Calculated properties

Calculations on Ge on Al's site next to a vacancy of N in wurtzite AlN [P63mc] (in its lowest form at each charge) with DD-r2SCAN (remark: not checked against measurements) yield a relaxation volume (charge 0) of 1.5 Å³, a slope of the formation energy with tensile biaxial strain in the (001) plane (charge 0) of 188 meV/% and a slope of the formation energy with tensile strain under uniaxial stress along [100] (charge 0) of 67 meV/%. Calculations on a F–F defect pair ($\mathrm{F_{O}}$–$\mathrm{F_{i}}$) in bixbyite In$_{2}$O$_{3}$ [Ia-3, no. 206] (in its lowest form at each charge) with DD-r2SCAN (remark: not checked against measurements) yield a relaxation volume (charge 0) of 6.9 Å³, a slope of the formation energy with tensile biaxial strain in the (001) plane (charge 0, minimum over orientations) of -106 meV/%, a slope of the formation energy with tensile biaxial strain in the (001) plane (charge 0, maximum over orientations) of -63 meV/%, a slope of the formation energy with tensile strain under uniaxial stress along [110] (charge 0, minimum over orientations) of -63 meV/% and a slope of the formation energy with tensile strain under uniaxial stress along [110] (charge 0, maximum over orientations) of 5 meV/%.